Computed values

According to PBE, cubic TiTaRe$_2$ (space group Fm$\bar{3}$m, #225) has an average DOS within approximately ±0.2 eV of the Fermi level of 0.526 states/eV per atom and an average v$_F$ of 6.329 10⁵ m/s. According to PBEsol, a neutral S interstitial in rhombohedral LiSbS$_3$ (space group R3c, #161) (cell size N$_{atoms}$ = 30) has a max. displacement of host atoms of 0.478 Å. According to HSE06, trigonal LaLuO$_3$(11$\bar{2}$0) surface (space group P3m1, #156) (thickness t = 7.5 Å) has a VBM depth below vacuum of 5.11 eV. At the LDA level, ilmenite-type ZnGeO$_3$(11$\bar{2}$0) surface (thickness t = 5.0 Å) (remark: doubtful: it includes the strain energy of another functional's geometry) shows a specific surface energy of 1.38 J m⁻². At the PBEsol level, the (11-20) surface of BaSrHgAs2 (space group P3m1) (9.2 Å film) shows an average nearest-neighbour interatomic distance of 2.836 Å, a separation of the film's two opposite outermost atomic planes of 7.939 Å and a minimum nearest-neighbour distance of 2.504 Å. According to PBE, monoclinic ordered RuGe$_{0.5}$Si$_{0.5}$(0 0 1) surface (space group P2$_1$, #4) (thickness t = 9.6 Å) has an average nearest-neighbour interatomic distance of 2.417 Å, a separation of the film's two opposite outermost atomic planes of 8.728 Å and a minimum nearest-neighbour distance of 2.347 Å. According to PBE+D3(BJ), a nanosheet of rhombohedral WSSe (space group R3m, #160) (2 layers thick) (remark: doubtful) has an electron affinity χ of 3.28 eV. According to PBEsol, Pt has an average DOS within approximately ±0.4 eV of the Fermi level of 1.488 states/eV per atom, an isotropic shear modulus μ (Hill approximation) of 66.82 GPa, an isotropic Young's modulus in the Voigt–Reuss–Hill (VRH) scheme of 186.3 GPa, an elastic constant C$_{11}$ of 364.4 GPa, an elastic constant C$_{12}$ of 257.0 GPa and an elastic constant C$_{44}$ of 77.31 GPa. In experiments on it, the shear modulus is 60.8 GPa (fcc (A1)), the Young's modulus is 168 GPa (isotropic), the C11 is 346.7 GPa (cubic, single crystal), the C12 is 251 GPa (fcc) and the C44 is 77 GPa (fcc). At the Stillinger-Weber (force field) level, rhombohedral ordered Hg$_{0.4}$Zn$_{0.6}$S$_{0.8}$Se$_{0.2}$ (space group R3m, #160) shows a lowest optical-branch frequency at the BZ center (negative for an imaginary mode) of 38.64 cm^-1. At the PET-OMAD-S (machine-learned potential) level, TaNbN2 (space group P-6m2) shows a bulk elastic modulus of 305 GPa. At the PBE level, tetragonal GeSi$_2$N$_4$ (space group I$\bar{4}$2d, #122) shows a calculated widest band gap in the vicinity of the Fermi level of 3.022 eV and a calculated energy gap between occupied and unoccupied states of 3.022 eV. According to HSEsol, a S-for-Br substitution (next to 1 Cr and 2 Cu) in monoclinic CuCrBr$_4$ (space group P2/m, #10) (1/16 substitution) has a M$_{tot}$ per cell of 11 Bohr magnetons and a max. atomic spin moment m$_s$ of 3.008 Bohr magnetons. According to PBEsol, hexagonal CrSn$_2$(0001) surface (space group P6$_4$22, #181) (thickness t = 5.0 Å) has a specific surface energy of 0.58 J m⁻². According to PBE, the (10-10) surface of NaHg2 (space group P6/mmm) (9.0 Å film) has a specific surface energy of 0.35 J m⁻². According to r2SCAN, orthorhombic AlCu (space group Pmmn, #59) has an average DOS within approximately ±0.2 eV of the Fermi level of 0.229 states/eV per atom and an average v$_F$ of 8.924 10⁵ m/s. According to PBE, rhombohedral TiNbRu$_4$Al$_2$(10$\bar{1}$0) surface (space group R$\bar{3}$m, #166) (thickness t = 3.7 Å) has an average DOS within approximately ±0.2 eV of the Fermi level of 0.958 states/eV per atom. According to r2SCAN, a Zr-for-Ti substitution in orthorhombic ordered Hf$_{0.5}$Ti$_{0.5}$N (space group Pmmn, #59) (1/8 substitution) has an average DOS within approximately ±0.4 eV of the Fermi level of 0.319 states/eV per atom. According to PW91, a nanosheet of Sn$_3$H has a calculated band gap of 0.00 eV. According to PBE0, neutral interstitial F in trigonal InAl$_2$N$_3$ (space group P3m1, #156) (cell size N$_{atoms}$ = 36) has a calculated widest band gap in the vicinity of the Fermi level of 2.575 eV and a calculated energy gap between occupied and unoccupied states of 0.000 eV. According to r2SCAN+D3(BJ), tetragonal ordered Sr$_{0.5}$Ca$_{0.5}$AlO$_3$ (space group P4/mmm, #123) (remark: doubtful) has an average DOS within approximately ±0.4 eV of the Fermi level of 0.590 states/eV per atom. According to PBE, a neutral vacant Te site (site 1 of 4) in trigonal ZrSnTe$_4$ (space group P3m1, #156) (relative to the pure elements, supercell of 24 atoms) (remark: doubtful: it includes the strain energy of another functional's geometry) has an E$_f$ of 2.69 eV. At the PBEsol level, a neutral vacant W site (site 3 of 4) in monoclinic VW$_4$Ge$_3$Si$_7$ (space group Cm, #8) (cell size N$_{atoms}$ = 30) shows an average nearest-neighbor outward relaxation at the defect site of -0.066 Å and a max. displacement of host atoms of 0.168 Å. According to LDA, a neutral O interstitial in SnSi5Ge6 (space group Pm) (24-atom cell) has a calculated energy gap between occupied and unoccupied states of 0.000 eV. According to PBEsol, orthorhombic ZrCoH$_3$ (space group Cmcm, #63) has an atomic volume of 7.6 Å³ per atom. According to LDA, a neutral vacant Cu site in gamma-CuI (space group F$\bar{4}$3m, #216) (Cu-rich limit, 32-atom supercell) has an E$_f$ of -0.56 eV. According to PBEsol, monoclinic CoNiB$_2$ (space group C2/m, #12) has an average DOS within approximately ±0.4 eV of the Fermi level of 0.446 states/eV per atom. According to PBEsol, L12 AlFe$_3$(1 1 1) surface (thickness t = 8.3 Å) has an average DOS within approximately ±0.2 eV of the Fermi level of 1.010 states/eV per atom, a spin polarization near E$_F$ of -15.32 % and a max. atomic spin moment m$_s$ of 2.296 Bohr magnetons. At the PBE+D3(BJ) level, a nanosheet of ordered As$_2$Te$_{0.5}$Se$_{2.5}$ (remark: doubtful: it includes the strain energy of another functional's geometry) shows an alloy formation energy referenced to the corresponding As$_2$Se$_3$ and As$_2$Te$_3$ sheets of 7.336 meV per atom. According to PBEsol, monoclinic CoPt(0 0 1) surface (space group C2/m, #12) (thickness t = 13.3 Å) has a specific surface energy of 2.36 J m⁻². According to PBE, the (110) surface of rock-salt TaC (space group Fm-3m) (4.8 Å film) has a specific surface energy of 3.40 J m⁻². When TaC (phase not stated) is measured, the mean surface energy is 1.29 J/m² (1373 K). At the PBEsol level, monoclinic TaNO(1 0 0) surface (space group C2/m, #12) (thickness t = 12.4 Å) shows a VBM depth below vacuum of 6.92 eV. At the PET-OMat-S+D3(BJ) (machine-learned potential) level, tetragonal Ga$_3$As$_2$Sb(1 0 0) surface (space group I$\bar{4}$m2, #119) (thickness t = 6.3 Å) shows a specific surface energy of 0.75 J m⁻².